DFT results

crystal; space group; functional; net magnetic moment μ [μB/atom]
CsCl-type CoSi; #221; WC; 0.3